DFT results

Formula, Symmetry, Method, Bulk modulus [GPa]
La₂PtSn₂, "C2/m, No. 12", PET-OMAD-S (machine-learned potential), 73